zinc-blende InP, uniaxially strained by -1.5% along [110], zero transverse strain; GFN1-xTB (tight binding); elastic strain energy 2.017 meV atom⁻¹; uniaxial stress σ (positive in tension) -1.641 GPa
Ni2H in R-3m, #166, ε_[0001] = -1%, uniaxial; PET-OMat-S (machine-learned potential); elastic strain energy 0.570 meV atom⁻¹; uniaxial stress σ (positive in tension) -2.282 GPa
monoclinic ZrO2 in P21/c, -1% biaxial strain in the (001) plane; PBEsol; elastic strain energy 2.992 meV atom⁻¹; mean in-plane stress σ∥ (positive = tensile) -4.076 GPa
InAlPAs in Pmm2, #25, ε_biax = +1.5% in the (001) plane; PBEsol; elastic strain energy 3.119 meV atom⁻¹; mean in-plane stress σ∥ (positive = tensile) 1.388 GPa